Computed values

tetragonal TaTiRu$_{3}$Co$_{3}$ [P4mm] by DFT (LDA) -> electronic DOS in a window of about ±0.2 eV centered on the Fermi energy 1.210 states/eV per atom